formula  symmetry  method  remark  result
Ta4Co3  P6/mmm  EAM (force field)  -  elastic stiffness c44 20.41 GPa; νH 0.369; vL (polycrystal) 3.873 km s⁻¹; S-wave velocity of the polycrystalline material 1.766 km s⁻¹; Debye temperature from elastic constants 240.2 K
trigonal VZr3Ti2N6  P-3m1, No. 164  PET-OMat-S (machine-learned potential)  -  elastic stiffness c44 160.2 GPa; νH 0.269; vL (polycrystal) 8.042 km s⁻¹; S-wave velocity of the polycrystalline material 4.519 km s⁻¹; Debye temperature from elastic constants 677.7 K
trigonal MgCdZn4Te6  P3m1, No. 156  PET-OMAD-S (machine-learned potential)  -  elastic stiffness c44 15.45 GPa; νH 0.316; vL (polycrystal) 3.568 km s⁻¹; S-wave velocity of the polycrystalline material 1.852 km s⁻¹; Debye temperature from elastic constants 198.9 K
rhombohedral HfZrMoN2  R3m, No. 160  PET-OMAD-S (machine-learned potential)  -  elastic stiffness c44 53.60 GPa; νH 0.346; vL (polycrystal) 5.746 km s⁻¹; S-wave velocity of the polycrystalline material 2.789 km s⁻¹; Debye temperature from elastic constants 399.1 K
cubic ScCo3B  Pm-3m, No. 221  BEEF-vdW  -  elastic stiffness c44 74.44 GPa; maximum spin magnetic moment on a single atom 0.440 Bohr magnetons; νH 0.267; vL (polycrystal) 6.839 km s⁻¹; S-wave velocity of the polycrystalline material 3.859 km s⁻¹; Debye temperature from elastic constants 565.3 K
SbAsO4  I41/a  PBEsol  -  elastic stiffness c44 -2.86 GPa
Sc2ZnC  P63/mmc  PET-OMat-S (machine-learned potential)  -  elastic stiffness c44 24.87 GPa; νH 0.275; vL (polycrystal) 5.508 km s⁻¹; S-wave velocity of the polycrystalline material 3.067 km s⁻¹; Debye temperature from elastic constants 392.5 K
tetragonal TaNb3CN3  P4mm, No. 99  PET-OMat-S (machine-learned potential)  -  elastic stiffness c44 63.56 GPa; νH 0.324; vL (polycrystal) 6.903 km s⁻¹; S-wave velocity of the polycrystalline material 3.523 km s⁻¹; Debye temperature from elastic constants 526.7 K
InAlO2  P63/mmc  PET-OMAD-S (machine-learned potential)  -  elastic stiffness c44 66.62 GPa; νH 0.249; vL (polycrystal) 6.891 km s⁻¹; S-wave velocity of the polycrystalline material 3.982 km s⁻¹; Debye temperature from elastic constants 577.7 K
tetragonal Y3CoZn2  P4/mmm, No. 123  PET-OMat-S (machine-learned potential)  -  elastic stiffness c44 30.00 GPa; νH 0.293; vL (polycrystal) 4.231 km s⁻¹; S-wave velocity of the polycrystalline material 2.290 km s⁻¹; Debye temperature from elastic constants 273.6 K
rhombohedral BaIrAs2  R-3m, No. 166  SevenNet-0 (machine-learned potential)  doubtful: it relaxed to a cell whose proportions differ from the given one's by over 8%  elastic stiffness c44 15.11 GPa; νH 0.426; vL (polycrystal) 3.438 km s⁻¹; S-wave velocity of the polycrystalline material 1.233 km s⁻¹; Debye temperature from elastic constants 145.8 K
LuPd2Ag  P4/mmm  PET-OMat-S (machine-learned potential)  -  elastic stiffness c44 60.66 GPa; νH 0.318; vL (polycrystal) 3.939 km s⁻¹; S-wave velocity of the polycrystalline material 2.034 km s⁻¹; Debye temperature from elastic constants 260.8 K